First-principles data

Within G0W0 from r2SCAN, before the exciton, Zn2GeSiN4 (space group P21) is found to have a calculated QP gap Eg (G₀W₀, no e–h interaction) of 4.45 eV.